Computed values

| formula | symmetry | case | theory | remark | result |
|---|---|---|---|---|---|
| α-quartz SiO2 | - | C_{Si}–C_{O} complex, charge -1, spin 1/2, about C1 symmetry, nucleus: C with 1 C at 1.50 Å and 2 Si at 1.85 to 2.08 Å, part of the defect and with the most spin | r²SCAN on HSE06 geometries | this charge is never the stable one; in a test radical the isotropic part was over 25% off the all-electron value | isotropic ¹³C hyperfine coupling constant 157 MHz; b(¹³C) (where A∥ = a + 2b) 73.3 MHz |
| C | No. 227 | V_{C}–O_{C} complex, charge 0, spin 1, about C3v symmetry, nucleus: C with 4 C at 1.49 to 1.55 Å, 1.49 Å from the atom with the most spin, mean of 3 alike | DD-PBE0 on HSE06 geometries | - | isotropic ¹³C hyperfine coupling constant -9.23 MHz; b(¹³C) (where A∥ = a + 2b) 0.65 MHz; spin-up minus spin-down electron count in the atom's Voronoi cell -0.006 electrons |
| 4H-SiC | No. 186 | V_{Si}–V_{C} complex, 4H polytype, charge 0, spin 1, on the hexagonal site of Si and the quasi-cubic site of C, about Cs symmetry, nucleus: C with 4 Si at 1.88 to 1.90 Å, 2.98 Å from the atom with the most spin | DFT-HSE06 | the ground state is unsure | isotropic ¹³C hyperfine coupling constant 7.87 MHz; b(¹³C) (where A∥ = a + 2b) 1.58 MHz; spin-up minus spin-down electron count in the atom's Voronoi cell 0.029 electrons; site-projected net spin of s character (PAW sphere) 0.003 electrons; p-orbital spin population in the atom's PAW sphere 0.015 electrons |
| Si-I | - | C_{i}–Ge_{Si} complex, charge +1, spin 1/2, about Cs symmetry, nucleus: C with 3 Si at 1.77 to 1.85 Å, part of the defect and with the most spin | r²SCAN on HSE06 geometries | sensitive to the k-mesh; rough, as it's sensitive to the k-mesh; in a test radical the isotropic part was over 25% off the all-electron value | isotropic ¹³C hyperfine coupling constant 99.0 MHz; b(¹³C) (where A∥ = a + 2b) 49.1 MHz |
| beta-Si3N4 | - | C_{Si}, charge -1, spin 1/2, about C1 symmetry, nucleus: C with 3 N at 1.44 to 1.46 Å, part of the defect and with the most spin | r²SCAN on HSE06 geometries | this charge is never the stable one; in a test radical the isotropic part was over 25% off the all-electron value | isotropic ¹³C hyperfine coupling constant 240 MHz; b(¹³C) (where A∥ = a + 2b) 81.8 MHz |